formula  space group  theory  energy of formation [eV/atom]
CaCoO2  No. 186  r2SCAN+U  -2.17